DFT results

crystal & symmetry & functional & result \\
\hline
Ta$_{2}$FeMnO$_{8}$ & #8 & GGA-PBE & average distance from Fe to its 6 nearest neighbors 2.073 Å; average distance from Mn to its 6 nearest neighbors 1.983 Å \\
LaFe2Ir2As12 & C2/m & GGA-PBE & average distance from Fe to its 6 nearest neighbors 2.371 Å \\